Calculated properties

α-cristobalite SiO₂(101) surface with 4.9 single silanol groups/nm², reaction O-GeH3* + H2O → O-GeH2(OH)* + H2 (co-reactant's ligand exchange; following O-H* + Ge2H6 → O-GeH3* + GeH4; the grafted Ge is bonded to one O of the surface; GeH3 = germyl), calculated in a cell of 1.63 square nanometers
functional: r2SCAN+rVV10
Ge-O distance at the transition state (a bond that the reaction forms): 1.93 Å
H-O distance at the transition state (a bond that the reaction forms): 1.35 Å
H-H distance at the transition state (a bond that the reaction forms): 0.97 Å
O-H distance at the transition state (a bond that the reaction breaks, shorter of two): 1.08 Å
O-H distance at the transition state (a bond that the reaction breaks, longer of two): 1.25 Å
Ge-H distance at the transition state (a bond that the reaction breaks): 1.88 Å